DFT results

RPBE + transition-state theory with r2SCAN vibrations run on CuAl [C2/m], 0.2 at.% excess Al, cell with β = 125° (remark: the same calculation in r2SCAN missed its lab check on diffusion in compounds; leaves out a mechanism that could be faster; a lower path may exist) finished: activation energy for net-transport (not tracer) diffusion of Cu along the a axis at 300 °C = 1.21 eV, log10 of the mass-transport (non-tracer) diffusion coefficient of Cu along the a axis in cm²/s at 100 °C = -18.9, log10 of the mass-transport (non-tracer) diffusion coefficient of Cu along the a axis in cm²/s at 300 °C = -13.1, log10 of the mass-transport (non-tracer) diffusion coefficient of Cu along the a axis in cm²/s at 400 °C = -11.5